## OH-terminated wz-CoO(0001), 5.7 bridge-bonded OH per nm², a model for cobalt's native oxide, tricarbonyl(trimethylenemethane)ruthenium adsorbed on a full inhibitor layer of (dimethylamino)trimethylsilane (bound by SiMe3(NMe2) + H* → SiC3H9* + C2H7N; 2.8 per nm²), supercell area 1.40 nm², p_gas = 10 Pa
transition-state theory on r2SCAN+rVV10 results
remark: not checked against measurements; with estimated vibrations
log10 θ_mol,eq (fractional, non-reactive) at 250 °C: -10.8

## clean Mo(110), MoCl5 adsorbed on a full inhibitor layer of hexanethiol (bound by HexSH → C6H13S* + ½ H2; 5.9 per nm²), less one molecule per cell,, supercell area 1.54 nm², p_gas = 10 Pa
transition-state theory on r2SCAN+rVV10 results
remark: not checked against measurements; it binds more strongly between the inhibitors; the adsorbed precursor is ionized, so this holds only at about one per cell; the reference layer relaxed to a lower form; with estimated vibrations
log10 θ_mol,eq (fractional, non-reactive) at 400 °C: -0.5

## clean Cu(111), tricarbonyl(1,3-cyclohexadiene)ruthenium adsorbed on a full inhibitor layer of aniline (bound by aniline → C6H6N* + ½ H2; 5.4 per nm²), less one molecule per cell,, supercell area 1.48 nm², p_gas = 10 Pa
transition-state theory on r2SCAN+rVV10 results
remark: not checked against measurements; with estimated vibrations
log10 θ_mol,eq (fractional, non-reactive) at 250 °C: -10.1

## clean Rh(111), MoCl5 adsorbed on a full inhibitor layer of butanethiol (bound by BuSH → C4H9S* + ½ H2; 7.0 per nm²), less one molecule per cell,, supercell area 0.99 nm², p_gas = 10 Pa
transition-state theory on r2SCAN+rVV10 results
remark: not checked against measurements; each molecule is taken to wait as the bound ion; r2SCAN+rVV10's magnetism here may be an artefact; the adsorbed precursor is ionized, so this holds only at about one per cell; the reference layer relaxed to a lower form; with estimated vibrations
log10 θ_mol,eq (fractional, non-reactive) at 400 °C: -3.4

## 2×1 reconstruction of Si(100) with one NH2 and one H coadsorbed on each dimer and NH2 at the same end of every dimer in a row, HfCl4 adsorbed on a full inhibitor layer of butanethiol (bound by BuSH + NH2* → C4H9S* + NH3; 3.4 per nm²), less one molecule per cell,, supercell area 1.18 nm², p_gas = 10 Pa
transition-state theory on ωB97M-V//r2SCAN+rVV10 results
remark: not checked against measurements; with estimated vibrations
log10 θ_mol,eq (fractional, non-reactive) at 250 °C: 0.0

## TiN(100) (clean surface), H2 adsorbed on a full inhibitor layer of benzenethiol (bound by PhSH → C6H5S* + ½ H2; 2.8 per nm²), supercell area 1.78 nm², p_gas = 10 Pa
transition-state theory on r2SCAN+rVV10 results
remark: this method missed its lab check on layers' densities and losses
log10 θ_mol,eq (fractional, non-reactive) at 250 °C: -9.0

## amorphous Si3N4 film surface with NH2 and NH site densities of 4.3 and 4.3 nm⁻², respectively, (1,3-cyclohexadiene)(methylcyclopentadienyl)iridium adsorbed, supercell area 1.16 nm², p_gas = 10 Pa
transition-state theory on HSE06-D3(BJ)//r2SCAN+rVV10 results
remark: not checked against measurements; one patch of a glass that a learned potential made; the slab has a lower form
log10 θ_mol,eq (fractional, non-reactive) at 250 °C: -4.8

## a-WO3 with 4.1 OH/nm² (W native oxide model), MoCl5 adsorbed on a full inhibitor layer of trimethoxy(propyl)silane (bound by Si(nPr)(OMe)3 + H* → SiC5H13O2* + CH4O; 2.0 per nm²), less one molecule per cell,, supercell area 1.46 nm², p_gas = 10 Pa
transition-state theory on optB88-vdW//r2SCAN+rVV10 results
remark: not checked against measurements; one patch of a glass that a learned potential made; with estimated vibrations
log10 θ_mol,eq (fractional, non-reactive) at 400 °C: -5.7

## clean Ru(0001), tricarbonyl(trimethylenemethane)ruthenium adsorbed on a full inhibitor layer of 1,2-ethanedithiol (bound by ethanedithiol → C2H5S2* + ½ H2; 3.2 per nm²), supercell area 1.57 nm², p_gas = 10 Pa
transition-state theory on r2SCAN+rVV10 results
remark: not checked against measurements; with estimated vibrations
log10 θ_mol,eq (fractional, non-reactive) at 250 °C: -9.9

## amorphous MoO3 with 4.1 OH per nm² (a model of molybdenum's native oxide), MoCl5 adsorbed on a full inhibitor layer of bis(dimethylamino)dimethylsilane (bound by SiMe2(NMe2)2 + H* → SiC4H12N* + C2H7N; 2.0 per nm²), 1.46 nm² cell, gas at 10 Pa
transition-state theory on rev-vdW-DF2//r2SCAN+rVV10 results
remark: not checked against measurements; a structure isn't fully relaxed; one patch of a glass that a learned potential made; with estimated vibrations
log10 θ_mol,eq (fractional, non-reactive) at 400 °C: -9.4

## monoclinic HfO2(-111) hydroxylated to 2.3 OH/nm² at terminal sites and 2.3 OH/nm² at bridging sites, butanethiol adsorbed, supercell area 1.31 nm², p_gas = 10 Pa
transition-state theory on r2SCAN+rVV10 results
remark: not checked against measurements
log10 θ_mol,eq (fractional, non-reactive) at 250 °C: -2.5

## amorphous Al2O3 with 7.2×10¹⁴ OH/cm², bis(acetylacetonato)dioxomolybdenum adsorbed on a full inhibitor layer of aniline (bound by aniline + OH* → C6H6N* + H2O; 4.5 per nm²), supercell area 1.11 nm², p_gas = 10 Pa
transition-state theory on rev-vdW-DF2//r2SCAN+rVV10 results
remark: not checked against measurements; crowded by its periodic images; one patch of a glass that a learned potential made; the slab has a lower form; with estimated vibrations
log10 θ_mol,eq (fractional, non-reactive) at 250 °C: -8.5

## amorphous SiO2 with 4.1×10¹⁴ OH/cm², tetrakis(dimethylamido)hafnium adsorbed on a full inhibitor layer of (dimethylamino)dimethyl(octyl)silane (bound by SiMe2(nOct)(NMe2) + H* → SiC10H23* + C2H7N; 2.8 per nm²), supercell area 1.45 nm², p_gas = 10 Pa
transition-state theory on ωB97M-V//r2SCAN+rVV10 results
remark: not checked against measurements; one patch of a glass that a learned potential made; the slab has a lower form; with estimated vibrations
log10 θ_mol,eq (fractional, non-reactive) at 250 °C: -4.9

## amorphous TiO2 with 4.1 OH per nm², carrying the product of O-H* + Mo(NtBu)2(NMe2)2 → O-Mo(NtBu)2(NMe2)* + HNMe2, H2 adsorbed, 1.46 nm² cell, gas at 10 Pa
transition-state theory on ωB97M-V//r2SCAN+rVV10 results
remark: not checked against measurements; one patch of a glass that a learned potential made; the precursor's own reaction is doubtful
log10 θ_mol,eq (fractional, non-reactive) at 250 °C: -7.8

## clean Ir(111), tetrakis(dimethylamido)hafnium adsorbed on a full inhibitor layer of aniline (bound by aniline → aniline*; 1.3 per nm²), supercell area 1.59 nm², p_gas = 10 Pa
transition-state theory on rev-vdW-DF2//r2SCAN+rVV10 results
remark: not checked against measurements; with estimated vibrations
log10 θ_mol,eq (fractional, non-reactive) at 250 °C: -5.7

## AlN(0001), with NH2 on three in four of the top Al atoms and NH3 on the rest, carrying the product of Mo(PhEt)2 → Mo(PhEt)* + PhEt, H2 adsorbed, supercell area 1.00 nm², p_gas = 10 Pa
transition-state theory on rev-vdW-DF2//r2SCAN+rVV10 results
remark: not checked against measurements; its electronic state is in doubt; the polar slab has an unscreened field; the precursor's own reaction is doubtful
log10 θ_mol,eq (fractional, non-reactive) at 250 °C: -7.0

## bare TaN(100) (cubic, distorted), MoO2Cl2 adsorbed on a full inhibitor layer of bis(dimethylamino)dimethylsilane (bound by SiMe2(NMe2)2 → SiC4H12N* + C2H6N*; 1.3 per nm²), less one molecule per cell,, supercell area 1.54 nm², p_gas = 10 Pa
transition-state theory on r2SCAN+rVV10 results
remark: not checked against measurements; its electronic state is in doubt; the ideal slab's distortion is peculiar to this cell; with estimated vibrations
log10 θ_mol,eq (fractional, non-reactive) at 400 °C: 0.0

## 4H-SiC(0001), with one OH on each top Si atom, bis(ethylbenzene)molybdenum adsorbed, 0.98 nm² cell, gas at 10 Pa
transition-state theory on rev-vdW-DF2//r2SCAN+rVV10 results
remark: not checked against measurements; an electron probably moves on adsorption; on the hexagonally stacked one of this polytype's two terraces
log10 θ_mol,eq (fractional, non-reactive) at 250 °C: -7.5

## Cu2O(100) with 5.6 bridging OH per nm² (a model of copper's native oxide), carrying the product of O-H* + Ru(EtCp)(NC4H4) → O-Ru(EtCp)* + pyrrole, H2 adsorbed, supercell area 1.43 nm², p_gas = 10 Pa
transition-state theory on HSE06-D3(BJ)//r2SCAN+rVV10 results
remark: not checked against measurements; the precursor's own reaction is doubtful
log10 θ_mol,eq (fractional, non-reactive) at 250 °C: -7.5

## clean W(110), tetrakis(dimethylamido)hafnium adsorbed on a full inhibitor layer of pentanenitrile (bound by BuCN → C5H8N* + ½ H2; 2.7 per nm²), supercell area 1.48 nm², p_gas = 10 Pa
transition-state theory on r2SCAN+rVV10 results
remark: not checked against measurements; with estimated vibrations
log10 θ_mol,eq (fractional, non-reactive) at 250 °C: -7.3

## disordered RuO2 layer on Ru(0001), with 3.8 OH per nm² (a model of ruthenium's native oxide), bis(cyclopentadienyl)cobalt adsorbed, 1.57 nm² cell, gas at 10 Pa
transition-state theory on optB88-vdW//r2SCAN+rVV10 results
remark: not checked against measurements; crowded by its periodic images; its electronic state is in doubt; one patch of a glass that a learned potential made; the adsorbed molecule is an ion
log10 θ_mol,eq (fractional, non-reactive) at 250 °C: 0.0